DFT results

Q: What does LDA give for TaRu3Al2 in Cmmm?
A: The DOS within ~0.2 eV of E_F is 0.357 states/eV per atom.

Task: estimate the r2SCAN result for orthorhombic Cd2S3SeZn2 in Pmm2.
Answer: electron effective mass m* 0.16 m₀

Task: estimate the PBEsol+D3 result for rhombohedral GaSSbSe2 in R3m.
Answer: cell volume per atom 25.4 Å³ per atom

Q: What does RPA@r²SCAN give for rhombohedral N2VY in R-3m?
A: The formation energy from the elements is -1.33 eV atom⁻¹.